Computed values

Crystal & System & Functional & Remark & Result \\
\hline
Sb-doped rutile GeO$_{2}$ (P42/mnm) with 4.17% of the Ge sites substituted (1.5×10²¹ cm⁻³) & neutral dopants in a periodic supercell, undoped r2SCAN lattice parameters, without SOC & HSE06 on r²SCAN geometries & this method missed its lab check & optical effective mass along c (undoped host with as many electrons in rigid bands) 0.408 m_e; optical effective mass perpendicular to c (undoped host with as many electrons in rigid bands) 0.510 m_e \\
gaseous PbCl & name: lead monochloride & binary-encounter-Bethe (BEB) theory on G0W0 levels//ωB97X-D3(BJ) & this method missed its lab check; too low, as an outer core shell is left out & peak total electron-impact ionization cross section 8.81 Å² \\
amorphous In-Ga-Zn-O (In:Ga:Zn = 2:1:3) & O atom (bonded to 1 In, 1 Ga and 2 Zn; 3.04 Å from the defect) at an O vacancy with one H 3.6 Å away (charge -1; as H on metal; the missing O was bonded to 1 In, 2 Ga and 1 Zn; the metals nearest to the vacant site are Ga at 1.3 Å, In at 1.7 Å, Zn at 2.7 Å, Ga at 3.1 Å and Zn at 3.3 Å) & DFT (r2SCAN) & such values missed their lab check; a learned potential made the glass; metals trap two of the electrons, and in HSE06 such forms are almost never as stable as charge +1; the sign means little, as η is near 1 & quadrupole coupling C_Q of ¹⁷O -2.85 MHz; field-gradient asymmetry η 0.92 \\
α-Al$_{2}$O$_{3}$ (0001) (hydroxylated, bridging OH: 15.3 nm⁻²) & Sb atom (in C4H12N2Sb; bonded to 2 N, and to O of the surface) of the adsorbed product of the step O-H* + Sb(NMe2)3 → O-Sb(NMe2)2* + HNMe2, coverage = 0.73/nm2 & r²SCAN ΔSCF on r²SCAN+rVV10 geometries & not checked against measurements; the product may have lower forms; less sure, as electrons probably drifted into a level that the hole pulls down & core-level Sb 3d5/2 binding-energy shift (relative to Sb bonded to 3 N in gaseous Sb(NMe2)3) -0.66 eV; final-state (screening) part of the Sb 3d5/2 shift (relative to Sb bonded to 3 N in gaseous Sb(NMe2)3) -0.74 eV \\